First-principles data

Task: estimate the r2SCAN meta-GGA result for SrNiAuCd in R3m (remark: without LO-TO splitting).
Answer: highest optical phonon frequency at Γ 191 cm-1

Q: What does DFT (PBEsol) give for ZrAuZn2 in Fm-3m (remark: without LO-TO splitting)?
A: The highest optical phonon frequency at Γ is 215 cm-1.

Task: estimate the DFT (PBEsol) result for ordered BaSi0.5Ge0.5O3 in P2_1 (remark: without LO-TO splitting).
Answer: highest optical phonon frequency at Γ 984 cm-1

Task: estimate the HSE06 hybrid DFT result for NbW5V2 in I4/mmm (remark: without LO-TO splitting).
Answer: highest optical phonon frequency at Γ 296 cm-1

Task: estimate the PET-MAD-S 1.6 (machine-learned potential) result for HfNb2C2 in R-3m (remark: without LO-TO splitting).
Answer: highest optical phonon frequency at Γ 610 cm-1

Task: estimate the DFT (PBEsol) result for Cs2AgCl7 in I4/mmm (under uniaxial strain of +2.4% in the [001] direction, other dimensions fixed) (remark: without LO-TO splitting).
Answer: highest optical phonon frequency at Γ 355 cm-1

Q: What does DFT (PBEsol) give for LuSbS in I4/mmm (remark: without LO-TO splitting)?
A: The highest optical phonon frequency at Γ is 281 cm-1.

Q: What does r2SCAN meta-GGA give for InAl3Sb4 in R3m (on the lattice of GaAl3Sb4) (remark: without LO-TO splitting)?
A: The highest optical phonon frequency at Γ is 344 cm-1.